Computed values

formula  symmetry  functional  computed band-gap energy [eV]  lab value
TlAgTe2  #122  HSE  0.11  TlAgTe2 (phase not stated): band gap 0.6 eV
elpasolite Rb2NaYF6  -  HSE  8.86  -
K2PtTe  #63  HSE  2.05  -
K3Gd2Cu2Mo4O20  #1  r²SCAN  0.00  -
Ni2O3  R-3  r2SCAN+U  0.64  -
Ba2Sr3O5  I4/mmm  HSE  3.50  -
CdAs2  #98  HSE  0.93  band gap 1.0 eV (298 K)
Li8GeO6  #185  r²SCAN  4.39  -